Q: What does DFT-PBEsol give for Ni3TeO6 (space group R3) (+2% biaxial strain in the (0001) plane, other dimensions held)?
A: The average nearest-neighbor distance ⟨dNN⟩ is 2.017 angstrom, the shortest Ni–neighbor distance in the first coordination shell is 2.029 angstrom and the longest Ni–neighbour distance in the first coordination sphere is 2.155 angstrom.

Task: estimate the SevenNet-0 (machine-learned potential) result for IrPtAl2 (space group P4/mmm) (remark: without LO-TO splitting).
Answer: highest optical phonon frequency at Γ 388 1/cm

Q: What does PW91 give for cubic perovskite CsCdF3 (space group Pm-3m) (-2.4% biaxial strain in the (001) plane)?
A: The conduction-band effective mass is 0.41 mₑ.

Q: What does DFT-PBE give for K2TaNbO6 (space group P4mm)?
A: The lattice constant a is 4.011 angstrom, the lattice parameter c is 8.220 angstrom, the D_calc is 5.625 g/cm^3, the average nearest-neighbor distance ⟨dNN⟩ is 2.119 angstrom, the shortest Nb–neighbor distance in the first coordination shell is 1.877 angstrom and the longest Nb–neighbour distance in the first coordination sphere is 2.231 angstrom.